When tetragonal HfSiO4(100) on top of tetragonal NbO2(100) is calculated with r2SCAN+rVV10, the separation work is 1.16 J/m^2, the shortest nearest-neighbour distance across the interface is 2.08 Å and the interface dipole is 0.559 eV.